DFT results

| Formula | Symmetry | System | Functional | Remark | Result |
|---|---|---|---|---|---|
| As$_{4}$Se$_{3}$SBr$_{4}$ | Cm, no. 8 | - | HSE03 | - | computed band gap E$_{g}$ 1.59 eV |
| rutile-type ZrO2 | P42/mnm | +2% biaxial strain in the (001) plane | PBEsol | - | strain energy 9.931 meV atom⁻¹; average in-plane stress (tensile positive) 6.405 GPa |
| Ti$_{4}$CuGaN$_{2}$ | P$\bar{6}$m2, no. 187 | - | HSE06 | doubtful: it includes the strain energy of another functional's geometry | enthalpy of formation -1.13 eV per atom |
| Mg$_{2}$Sc$_{6}$O | Fm$\bar{3}$m, no. 225 | - | PBEsol | - | bulk modulus K 66 GPa |